DFT results

Within r2SCAN on r2SCAN+rVV10 geometries, a surface W atom (bonded to 10 W, and to F of the adsorbate; level with the adsorbate-free surface's top heavy atom; one of 3 alike) beside intact adsorbed hexafluorobutadiene on clean W(110) surface (coverage 0.88 per nm²) (remark: at best metastable, as a reacted form is lower) is found to have a Bader effective charge of tungsten in the ground state of 0.23 e and a Bader charge of W with the core hole (hole charge included) of -0.33 e.
A W atom (in F4W; bonded to 4 F, and to 2 O of the surface) of the adsorbed product of the step WF5* → WF4* + F* (earlier: WF6 dissociates at its bond to F) on clean m-HfO2(-111) (coverage 0.76 per nm²) was studied in r2SCAN on r2SCAN+rVV10 geometries (remark: the product may have lower forms), where its Bader effective charge of tungsten in the ground state equals 3.14 e.